Simulation summary

HfCr$_4$Al$_3$ [P4/mmm]
functional: DFT-HSE06
remark: doubtful: it relaxed to a cell whose proportions differ from the given one's by over 8%
net magnetic moment: 1.57 μB/atom

MgVO$_3$ [Cmcm]
functional: LDA+U
net magnetic moment: 0.20 μB/atom

U$_2$CoPtGa [Pmc2$_1$]
functional: DFT-PBEsol
net magnetic moment: 0.09 μB/atom

LiRuBi$_2$O$_6$ [R3]
functional: DFT-r2SCAN
remark: not the ground state
net magnetic moment: 0.30 μB/atom

Re$_3$S$_3$Se$_2$Te [P3m1]
functional: rev-vdW-DF2
net magnetic moment: 0.06 μB/atom

ordered VPtS$_3$Te$_{0.5}$Se$_{0.5}$ [P1]
functional: DFT (LDA)
net magnetic moment: 0.15 μB/atom

MnSnF$_6$ [P$\bar{1}$]
functional: DFT-PBEsol
net magnetic moment: 0.00 μB/atom

Ni$_5$Pd$_2$Zn [I4/mmm]
functional: DFT-PBEsol
net magnetic moment: 0.34 μB/atom

Cu$_2$CrCl$_6$ [R3]
functional: optPBE-vdW
net magnetic moment: 0.22 μB/atom

TaRhCoCd [I$\bar{4}$m2], lattice parameters set to TaRhCoZn values
functional: DFT-PBEsol
net magnetic moment: 0.00 μB/atom

BaLaMn$_2$S$_5$ [P4/mmm], at a pressure of 2 GPa
functional: DFT-HSE06
net magnetic moment: 1.00 μB/atom

MgMnSe$_2$ [P$\bar{4}$m2], at a pressure of 3 GPa
functional: PBEsol+SOC
net magnetic moment: 1.25 μB/atom

silver chromium thiophosphate (AgCrP$_2$S$_6$) [P2/c], +2.4% strain along the [001] axis, no transverse cell relaxation
functional: HSE12s
remark: not the ground state
net magnetic moment: 0.30 μB/atom

TiTaCo3Ag [R3m]
functional: DFT-r2SCAN
net magnetic moment: 1.03 μB/atom

Co$_3$Ni$_3$Cu [Cm]
functional: DFT-HSE06
net magnetic moment: 1.24 μB/atom

TiVO$_4$ [I4$_1$md], uniaxial strain ε = -1% along [100]
functional: DFT-HSE06
net magnetic moment: 0.17 μB/atom

Na2IrF6 [P-31m], -0.5% biaxial strain in the (0001) plane
functional: r²SCAN+rVV10
net magnetic moment: 0.11 μB/atom

Ca$_4$Co$_3$Ir$_3$Pb$_2$ [R$\bar{3}$m], +1% (0001) biaxial strain
functional: DFT-PBEsol
net magnetic moment: 0.27 μB/atom

TiNbCo$_4$Ag$_2$ [P$\bar{4}$m2]
functional: LDA (VWN)
net magnetic moment: 0.07 μB/atom

EuRu2SiP [I4mm]
functional: TASK
net magnetic moment: 1.37 μB/atom

Ni$_4$Au$_2$Ag$_3$ [C2/m]
functional: DFT-PBEsol
net magnetic moment: 0.08 μB/atom

UPt2Sn [P63/mmc], +2.4% biaxial strain in the (0001) plane
functional: BEEF-vdW
net magnetic moment: 0.58 μB/atom

CoPt$_6$In [P4/mmm], -0.5% (001) biaxial strain
functional: DFT-r2SCAN
remark: not the ground state
net magnetic moment: 0.42 μB/atom

ZnMn$_2$CrO$_6$ [R3], +0.75% (0001) biaxial strain
functional: DFT-r2SCAN
net magnetic moment: 0.40 μB/atom